| Crystal | System | Method | Remark | Highest occupied level of the slab's upper half (relative to vacuum) [eV] | Lowest unoccupied level of the slab's upper half (relative to vacuum) [eV] |
|---|---|---|---|---|---|
| β-phase Si$_3$N$_4$(0001) with 6.0 nm⁻² OH and 6.0 nm⁻² NH, with 0.7 nm⁻² OH exchanged for F | cell area 1.50 nm² | r2SCAN+rVV10 | the starting surface has a lower form | -6.75 | -1.39 |
| silicon (110) surface, fully hydrogen-terminated with one H per top Si atom, after adsorbing 1.6 H per nm² | cell area 1.25 nm² | r2SCAN+rVV10 | a rebuilt layer, which a real surface needn't reach; this method missed its lab check on level shifts | -4.90 | -3.63 |
| hydroxyl-terminated bixbyite In$_2$O$_3$(111) (3.4 bridging OH nm⁻²) with an additional 2.3 HCl nm⁻² adsorbed | cell area 1.78 nm² | HSE06//r2SCAN+rVV10 | a rebuilt layer, which a real surface needn't reach | -7.55 | -4.66 |
| hydroxylated monoclinic HfO2(-111), with 2.3 terminal OH and 2.3 bridging OH per nm², after adsorbing 0.8 HF per nm² | 1.31 nm² cell | r2SCAN+rVV10 | - | -6.95 | -2.11 |
| a rearranged form of amorphous Al2O3 with F, after adsorbing 7.2 HF per nm² | 1.11 nm² cell | r2SCAN+rVV10 | a rebuilt layer, which a real surface needn't reach; one patch of a glass that a learned potential made | -8.41 | -2.88 |
| rearranged OH-bearing amorphous InGaZnO$_4$ surface at an adsorbed HCl coverage of 3.4 nm⁻² | cell area 1.16 nm² | HSE06//r2SCAN+rVV10 | a rebuilt layer, which a real surface needn't reach; one patch of a glass that a learned potential made | -8.34 | -3.85 |
| Br-substituted AlN(0001) (9.0 NH$_2$ replaced per nm², top Al initially 75% NH$_2$-capped and 25% NH$_3$-capped) | cell area 1.00 nm² | HSE06//r2SCAN+rVV10 | a rebuilt layer, which a real surface needn't reach; the polar slab has an unscreened field | -8.02 | -3.11 |
| reconstruction of the clean β-phase Ga$_2$O$_3$ (010) face, after HCl adsorption (0.7 molecules nm⁻²) | cell area 1.37 nm² | HSE06//r2SCAN+rVV10 | a rebuilt layer, which a real surface needn't reach | -8.15 | -4.09 |